Ni3 Pt1 Si4 (R3) by r2SCAN → mean density of states in a window of roughly ±0.4 eV centred on E$_F$ 0.346 states/eV per atom
Mo1 Nb1 S2 Se2 (P$\bar{6}$m2), neutral S antisite on the Se site, calculated in a cell of 24 atoms by r2SCAN+D3(BJ) (remark: doubtful: the cells may differ in a second way, such as a distortion that only some of them made, so their differences needn't come from the stated change) → mean density of states in a window of roughly ±0.4 eV centred on E$_F$ 0.421 states/eV per atom
C1 N1 Nb1 W1 (Pmm2), substitutional Hf on the W site, -4.5% biaxial strain in the (010) plane (indexed on the ordered cell), 1 in 8 by PBE → mean density of states in a window of roughly ±0.4 eV centred on E$_F$ 0.198 states/eV per atom
Nb1 O8 W2 (Amm2) by PBE → mean density of states in a window of roughly ±0.4 eV centred on E$_F$ 0.171 states/eV per atom
C2 Ge3 Si4 Sn1 (Cm), neutral C vacancy (next to 2 Si), calculated in a cell of 30 atoms by PBEsol → mean density of states in a window of roughly ±0.4 eV centred on E$_F$ 0.175 states/eV per atom
S3 Te1 Zr2 (P3m1), +3% biaxial strain in the (0001) plane, indexed on the ordered cell by SCAN → mean density of states in a window of roughly ±0.4 eV centred on E$_F$ 0.375 states/eV per atom
Ni4 Pd1 (C2/m) by r2SCAN → mean density of states in a window of roughly ±0.4 eV centred on E$_F$ 1.200 states/eV per atom, spin polarization near E$_F$ -73.35 %, maximum spin magnetic moment on a single atom 0.904 μ_B
Al1 Ga1 O6 Ti2 (R3) by RPBE → mean density of states in a window of roughly ±0.4 eV centred on E$_F$ 0.504 states/eV per atom, spin polarization near E$_F$ 97.84 %, maximum spin magnetic moment on a single atom 0.884 μ_B
L12 TaIr$_3$, neutral C at an interstitial site, calculated in a cell of 32 atoms by revTPSS → mean density of states in a window of roughly ±0.4 eV centred on E$_F$ 0.392 states/eV per atom
Al3 Cu2 (P$\bar{3}$m1), substitutional Sn on the Al site (11-fold site), Sn doping level: 16.7% by optB88-vdW → mean density of states in a window of roughly ±0.4 eV centred on E$_F$ 0.332 states/eV per atom
FePtPd2Ni4 (Pmm2), under -0.5% of biaxial strain in the (010) plane ({100} on the underlying tetragonal axes) by r2SCAN → mean density of states in a window of roughly ±0.4 eV centred on E$_F$ 0.843 states/eV per atom, spin polarization near E$_F$ -57.84 %, maximum spin magnetic moment on a single atom 3.197 μ_B
Al1 Cu1 Mo1 Ni1 (Pmmm), substitutional Ga on the Al site, Ga doping level: 25% by revPBE → mean density of states in a window of roughly ±0.4 eV centred on E$_F$ 0.962 states/eV per atom
omega-tungsten diboride, substitutional C on the B site (site 3 of 3), 1/32 substitution by PBEsol → mean density of states in a window of roughly ±0.4 eV centred on E$_F$ 0.282 states/eV per atom
rutile chromium dioxide by PBE → mean density of states in a window of roughly ±0.4 eV centred on E$_F$ 0.285 states/eV per atom, spin polarization near E$_F$ 99.90 %, maximum spin magnetic moment on a single atom 2.300 μ_B
Hf3 Si8 Ta1 Ti4 (Pm) by PBE → mean density of states in a window of roughly ±0.4 eV centred on E$_F$ 0.388 states/eV per atom
Ag2 Cd1 Li1 (Fm$\bar{3}$m), neutral Ag antisite on the Cd site, calculated in a cell of 32 atoms by PBE → mean density of states in a window of roughly ±0.4 eV centred on E$_F$ 0.310 states/eV per atom
Al12 W1 (Im$\bar{3}$) by r2SCAN → mean density of states in a window of roughly ±0.4 eV centred on E$_F$ 0.309 states/eV per atom
C1 Hf2 N3 Zr2 (P$\bar{3}$m1), neutral N antisite on the C site, calculated in a cell of 32 atoms by PBE → mean density of states in a window of roughly ±0.4 eV centred on E$_F$ 0.262 states/eV per atom
TaAs (P-6m2), C substituting for As, under +1.5% of biaxial strain in the (0001) plane, 25% C by PBE → mean density of states in a window of roughly ±0.4 eV centred on E$_F$ 0.452 states/eV per atom
rhombohedral Sb (R-3m), neutral H interstitial, 32-atom cell by PBE (remark: doubtful) → mean density of states in a window of roughly ±0.4 eV centred on E$_F$ 0.252 states/eV per atom
Ag1 Al3 (Cmmm), neutral Al antisite on the Ag site, calculated in a cell of 32 atoms by PBEsol → mean density of states in a window of roughly ±0.4 eV centred on E$_F$ 0.361 states/eV per atom
Ni3Sn-type ZrNi$_3$, neutral Zr antisite on the Ni site, calculated in a cell of 24 atoms by PBEsol → mean density of states in a window of roughly ±0.4 eV centred on E$_F$ 0.537 states/eV per atom
antiperovskite La$_3$InC by PBEsol → mean density of states in a window of roughly ±0.4 eV centred on E$_F$ 0.749 states/eV per atom
Al8 Nb3 (C2/m), substitutional Ge on the Al site (site 2 of 4), 1/24 substitution by r2SCAN → mean density of states in a window of roughly ±0.4 eV centred on E$_F$ 0.393 states/eV per atom